First-principles data

Calculations on body-centered cubic Sr with DFT (PBEsol) yield a D_calc of 2.848 g/cm3, a nearest-neighbor distance averaged over all atoms of 4.049 Å, an a-axis length of 4.675 Å and a shortest distance between strontium and a neighbouring atom of 4.049 Å. As measured, it has a density of 2.52 g/cm³ (γ, bcc, high-temperature phase, actual measurement temperature unclear) and a = 4.84 Å (γ, bcc, above 605 C).
With DFT (PBEsol), we obtain for MnWO4 (space group P2/c) (spins alternating (100) planes) a D_calc of 7.536 g/cm3 and a nearest-neighbor distance averaged over all atoms of 1.897 Å. Measurements on MnWO4 (huebnerite, P2/c) find a density of 7.12 g/cm³ (specific gravity).